| Crystal | Space group | Case | Method | Remark | Result |
|---|---|---|---|---|---|
| clean Si(001)-2×1 | - | reaction Ge2H6(g) → Ge2H5* + H* (dissociative adsorption; Ge2H5 goes to the Ge atom and H to the Si atom) at the two atoms of one dimer (bare Si and bare Ge), 2.36 nm² cell | HSE06-D3(BJ)//r²SCAN+rVV10 | not checked against measurements | adsorption energy of the reactant before it reacts (negative values mean binding) -0.97 eV; E_rxn (product vs. separated reactants) -2.62 eV |
| amorphous sp²-bonded BN | - | one NH3 molecule | transition-state theory on r²SCAN+rVV10 | not checked against measurements; the glass is a bond-switching model; for the intact gas, which may also react with the glass; uncertain by an order of magnitude or more; a real film may be far more permeable; in some cells a lower path may be missing, or the barrier is only a lower bound for its path, or one of the path's saddles is unconfirmed, so the barrier may be too low | common logarithm of the infinite-dilution permeability in mol m⁻¹ s⁻¹ Pa⁻¹ at T = 200 °C (median of 5 supercells) -42.8; common logarithm of the infinite-dilution permeability in mol m⁻¹ s⁻¹ Pa⁻¹ at T = 400 °C (median of 5 supercells) -34.8 |
| gas-phase dissociative electron attachment e⁻ + Si(NMe2)(OH) → Si(NMe2) + OH⁻ | - | - | B2GP-PLYP-D3(BJ)//ωB97X-D3(BJ) | not checked against measurements | 0 K thermochemical limit for the reaction 3.36 eV |
| amorphous In-Ga-Zn-O (In:Ga:Zn = 1:3:6) | - | Ga atom (bonded to 4 O at 1.84 to 1.87 Å), defect-free, quenched sample 1 | r²SCAN with semicore states | such values missed their lab check; a learned potential made the glass | ⁷¹Ga quadrupolar coupling constant C_Q 13.1 MHz |
| Si(100)-(2×1), with one I on each dimer atom | - | etch step (*Si)2(*SiI)SiI + I2(g) → (*Si)2SiI2 + *SiI2 (I2 breaking the Si-Si dimer bond), 1.18 nm² cell | r²SCAN+rVV10 | this method missed its lab check on barriers; a ligand bridges two atoms, which the equation doesn't show; a lower path may exist; includes the strain of a crowded layer; other bonds change too | reverse barrier 0.61 eV |
| gas-phase reaction MoH2Cp2 → MoHCp2 + H | - | - | RPBE//PBE0-D3(BJ) | not checked against measurements | enthalpy of reaction at 298 K 259.6 kJ mol⁻¹ |
| SiO2 on the polar planes of SiC (4H polytype) | - | Si atom (bonded to 1 O at 1.61 Å, 2 C at 1.86 to 1.88 Å and 1 Si at 2.17 Å; bonded to the added Si; 0.6 Å into the 4H-SiC from the interface at the Si face (0001) of 4H-SiC) at Si on C's site (charge 0; 1.1 Å into the 4H-SiC from the interface at the Si face (0001) of 4H-SiC) in a stack | PBEsol ΔSCF on HSE06 geometries | atoms' shifts narrowly missed their lab check; one small model of the interface; the frozen core made Si's shifts 12% too large in test molecules | EB(Si 2p) − ⟨EB⟩(Si 2p inside defect-free 4H-SiC) -0.10 eV; initial-state term of the Si 2p XPS chemical shift, measured from the mean peak position within the 4H-SiC of the defect-free model -0.28 eV; total minus initial-state Si 2p core-level shift, both referenced to the mean line inside defect-free 4H-SiC 0.18 eV |
| Σ51 (117)[1-10] symmetric tilt grain boundary in rock-salt ZrN | - | - | DFT-r2SCAN | - | distance from the center of the largest interstitial hole to the nearest nucleus 2.39 angstrom |
| fluorinated wurtzite ZnO(10-10), with 11.9 F per nm² | - | ligand transfer F* + SiCl2(CH3)2 → Cl* + SiFCl(CH3)2, which hands Cl to a top Zn atom (originally bonded to 4 F and 1 O), 1.34 nm² cell | rev-vdW-DF2//r²SCAN+rVV10 | not checked against measurements; the surface is metastable, as it has a lower form | ΔE_ads before reaction (negative if bound) -0.48 eV; reaction energy at infinite separation of both reactants and products -0.95 eV; reaction energy to the adsorbed products, referenced to the separated reactants, excluding desorption -1.31 eV; desorption energy (E_des) of the gas-phase product 0.36 eV |
| the reaction CH2CH(CH)O* + O* → CH2CH(C)O* + OH* on Rh(211) | - | - | rev-vdW-DF2 | this method missed its lab check | E_act vs. separately adsorbed reactants 1.31 eV |
| decomposition of surface-bound N2O to surface-bound N2 and oxygen adatom on Ir(111) | - | - | r²SCAN+rVV10//rev-vdW-DF2 | not checked against measurements | reaction energy with each species adsorbed separately -2.50 eV |
| wurtzite gallium mononitride | P6_3mc | (Sn_Ga–Vac_Ga) defect complex, charge -2 | DFT-r2SCAN | - | q_Bader(N) for one atom 1.3 Å from the defect center -1.54 e; q_Bader(N) for one atom 2.2 Å from the defect center -1.59 e; mean QTAIM charge q(N) of 2 atoms 2.6 Å from the centre of the defect -1.61 e; q_Bader(Ga) for one atom 2.8 Å from the defect center 1.61 e; mean QTAIM charge q(N) of 2 atoms 3.2 Å from the centre of the defect -1.58 e; q_Bader(N) for one atom 3.5 Å from the defect center -1.62 e |
| gas-phase reaction (AlI3)2 → 2 AlI3 | - | - | PBE0-D3(BJ)//ωB97X-D3(BJ) | not checked against measurements | BDE(0 K) 1.24 eV |
| the gas-phase dissociative ionization e⁻ + ScCl3(NH3) → ScCl2(NH3) + Cl⁺ + 2 e⁻ | - | - | ωB97M-V//ωB97X-D3(BJ) | not checked against measurements | 0 K thermochemical limit for the reaction 18.22 eV |
| NH2- and NH-covered beta-phase Si3N4(0001) (6.0 and 6.0 per nm², respectively) | - | N atom (in AlCl2H5HfN3; bonded to 2 H and Hf) of the adsorbed product of the step Hf-N-H* + AlCl3 → Hf-N-AlCl2* + HCl (earlier: HfCl4 binds at N-H and loses Cl as HCl, then NH3 replaces the grafted group's Cl with NH2, releasing HCl (three times)), coverage 0.67 per nm² | HSE06 ΔSCF on r²SCAN+rVV10 geometries | its lab check passed, but had no case like this; the product may have lower forms | BE(N 1s) relative to E_vac of the surface prior to adsorption (single-line experimental calibration) 400.75 eV; EB(N 1s) − EB(substrate N 1s) 0.32 eV |
| bare cubic TaN(100), distorted | - | surface Ta atom (bonded to 5 N, and to O of the adsorbate; 0.5 Å below the adsorbate-free surface's top heavy atom; one of 2 alike) beside reacted acetylacetone (enol) (split into C5H7O (on Ta) and OH (on Ta)), coverage 0.65 per nm² | RPBE ΔSCF on r²SCAN+rVV10 geometries | its lab check passed, but had no case like this; the thin slab distorts; the surface is metastable, as it has a lower form; the slab is probably too thin, so it may be 0.4 eV off; its calibration, in a metal, may not carry over; other products may be lower | tantalum 4f7/2 electron binding energy below the Fermi level after calibration against a single experimental peak 23.94 eV |